crystal; space group; method; magnetic moment per atom [μB/atom]
HgRhF₆; R-3; r²SCAN; 0.12